Q: What does r2SCAN give for Mg2BaGeSi (I4mm, no. 107)?
A: The reflectance (450 nm) is 49 %, the reflectance (550 nm) is 47 %, the reflectance (633 nm) is 48 % and the reflectance (650 nm) is 48 %.

Q: What does r2SCAN give for AuPd3Ca4 (Pmm2, no. 25)?
A: The reflectance (450 nm) is 46 %, the reflectance (550 nm) is 54 %, the reflectance (633 nm) is 58 % and the reflectance (650 nm) is 58 %.

Q: What does r2SCAN give for Rh2DyB2C (I4/mmm, no. 139)?
A: The reflectance (450 nm) is 52 %, the reflectance (550 nm) is 50 %, the reflectance (633 nm) is 49 % and the reflectance (650 nm) is 49 %.

Q: What does r2SCAN give for CuPtRhFe (F-43m, no. 216)?
A: The reflectance (450 nm) is 63 %, the reflectance (550 nm) is 67 %, the reflectance (633 nm) is 64 % and the reflectance (650 nm) is 65 %.

Q: What does r2SCAN give for Rh2Ir2Pt (P-3m1)?
A: The reflectance (450 nm) is 71 %, the reflectance (550 nm) is 77 %, the reflectance (633 nm) is 77 % and the reflectance (650 nm) is 77 %.

Q: What does r2SCAN give for AlZr2Se (Cmcm, no. 63)?
A: The reflectance (450 nm) is 41 %, the reflectance (550 nm) is 46 %, the reflectance (633 nm) is 48 % and the reflectance (650 nm) is 48 %.

Task: estimate the r2SCAN result for Al3RuTi2 (P63/mmc, no. 194).
Answer: reflectance (450 nm) 52 %, reflectance (550 nm) 54 %, reflectance (633 nm) 59 % and reflectance (650 nm) 61 %

Q: What does r2SCAN give for PtPdRh (Pmmn, no. 59)?
A: The reflectance (450 nm) is 74 %, the reflectance (550 nm) is 79 %, the reflectance (633 nm) is 81 % and the reflectance (650 nm) is 81 %.

Q: What does r2SCAN give for AuMgSc2 (P4/mmm, no. 123)?
A: The reflectance (450 nm) is 43 %, the reflectance (550 nm) is 53 %, the reflectance (633 nm) is 53 % and the reflectance (650 nm) is 54 %.

Q: What does r2SCAN give for LaAg3Zn (I4mm)?
A: The reflectance (450 nm) is 62 %, the reflectance (550 nm) is 64 %, the reflectance (633 nm) is 72 % and the reflectance (650 nm) is 73 %.

Task: estimate the r2SCAN+rVV10 result for CuBi4Te7 (P-3m1, no. 164).
Answer: reflectance (450 nm) 68 %, reflectance (550 nm) 63 %, reflectance (633 nm) 63 % and reflectance (650 nm) 63 %

Q: What does r2SCAN give for Cu4PdSr2Si3 (P-4m2, no. 115)?
A: The reflectance (450 nm) is 50 %, the reflectance (550 nm) is 49 %, the reflectance (633 nm) is 57 % and the reflectance (650 nm) is 58 %.

Q: What does r2SCAN give for RhMo4V5 (P4/mmm, no. 123)?
A: The reflectance (450 nm) is 57 %, the reflectance (550 nm) is 59 %, the reflectance (633 nm) is 63 % and the reflectance (650 nm) is 64 %.

Q: What does r2SCAN give for SnZnCo2 (Fm-3m, no. 225)?
A: The reflectance (450 nm) is 38 %, the reflectance (550 nm) is 47 %, the reflectance (633 nm) is 47 % and the reflectance (650 nm) is 47 %.

Q: What does r2SCAN give for TiNbGe (P-62m)?
A: The reflectance (450 nm) is 41 %, the reflectance (550 nm) is 62 %, the reflectance (633 nm) is 63 % and the reflectance (650 nm) is 63 %.

Task: estimate the r2SCAN result for Al8Pd2Ir (C2/m, no. 12).
Answer: reflectance (450 nm) 53 %, reflectance (550 nm) 54 %, reflectance (633 nm) 58 % and reflectance (650 nm) 58 %